Simulation summary

- single Mg atom on freestanding 1T-ZrS2 monolayer with one S vacancy in the top S layer, TS for passing through the sheet: r2SCAN+rVV10 (remark: the spin state depends on the k-mesh) Hirshfeld magnetic moment of Mg 0.13 μB, M_tot 2 μB
- isolated Mg atom on a suspended pristine 1T-HfSe2 monolayer, TS for passing through the sheet: r2SCAN+rVV10 (remark: the spin state depends on the k-mesh) Hirshfeld magnetic moment of Mg 0.01 μB, M_tot 2 μB